Computed values

RbBrF6 (R-3m, No. 166) by SevenNet-l3i5 (machine-learned potential) -> elastic tensor component C11 25.34 GPa, elastic tensor component C12 11.09 GPa, elastic tensor component C13 7.81 GPa, elastic tensor component C33 30.18 GPa, elastic tensor component C44 -0.08 GPa
CaP2GeO6 (R-3, No. 148) by MACE-MPA-0 (machine-learned potential) (remark: doubtful: it relaxed to a cell whose proportions differ from the given one's by over 8%) -> elastic tensor component C11 111.7 GPa, elastic tensor component C12 49.21 GPa, elastic tensor component C13 43.43 GPa, elastic tensor component C33 71.71 GPa, elastic tensor component C44 -6.56 GPa
Ti3Ir2Cu (P-3m1) by MACE-MPA-0 (machine-learned potential) -> elastic tensor component C11 254.0 GPa, elastic tensor component C12 163.1 GPa, elastic tensor component C13 131.6 GPa, elastic tensor component C33 287.6 GPa, elastic tensor component C44 19.46 GPa
ScPtSi (I41md) by MACE-MPA-0 (machine-learned potential) -> elastic tensor component C11 106.8 GPa, elastic tensor component C12 110.5 GPa, elastic tensor component C13 117.5 GPa, elastic tensor component C33 236.5 GPa, elastic tensor component C44 36.73 GPa
Ti2Nb2B3 (R-3m, No. 166) by MACE-MPA-0 (machine-learned potential) -> elastic tensor component C11 241.7 GPa, elastic tensor component C12 146.2 GPa, elastic tensor component C13 107.8 GPa, elastic tensor component C33 209.6 GPa, elastic tensor component C44 -54.39 GPa
WAgCoCu (F-43m) by PBEsol (remark: doubtful: the cell is unstable against strain in DFT) -> elastic tensor component C11 196.6 GPa, elastic tensor component C12 223.6 GPa, elastic tensor component C44 60.22 GPa
YAl3N4 (R3m, No. 160) by PET-OMat-S (machine-learned potential) (remark: doubtful: the cell is unstable against strain in DFT) -> elastic tensor component C11 264.8 GPa, elastic tensor component C12 103.0 GPa, elastic tensor component C13 71.83 GPa, elastic tensor component C33 358.6 GPa, elastic tensor component C44 -34.38 GPa
Pt5CuAl4 (P4/mmm) by BEEF-vdW (remark: doubtful: the cell is unstable against strain in DFT) -> elastic tensor component C11 178.2 GPa, elastic tensor component C12 204.7 GPa, elastic tensor component C13 122.7 GPa, elastic tensor component C33 323.2 GPa, elastic tensor component C44 69.78 GPa
MgTi4Ag2Zn (R-3m) by PET-OMat-S (machine-learned potential) -> elastic tensor component C11 164.9 GPa, elastic tensor component C12 79.44 GPa, elastic tensor component C13 47.35 GPa, elastic tensor component C33 183.8 GPa, elastic tensor component C44 9.48 GPa
CaRhF6 (R-3m) by SevenNet-0 (machine-learned potential) -> elastic tensor component C11 -199.1 GPa, elastic tensor component C12 323.1 GPa, elastic tensor component C13 48.87 GPa, elastic tensor component C33 105.8 GPa, elastic tensor component C44 -81.30 GPa
ReCoGe (P-62m), on the lattice of MnCoGe by PET-OMat-S (machine-learned potential) -> elastic tensor component C11 292.4 GPa, elastic tensor component C12 161.2 GPa, elastic tensor component C13 258.6 GPa, elastic tensor component C33 266.4 GPa, elastic tensor component C44 120.5 GPa
ordered Ga2Sb1.5As3.5 (R3, No. 146) by MACE-MPA-0 (machine-learned potential) -> elastic tensor component C11 67.09 GPa, elastic tensor component C12 30.33 GPa, elastic tensor component C13 30.69 GPa, elastic tensor component C33 61.88 GPa, elastic tensor component C44 -2.14 GPa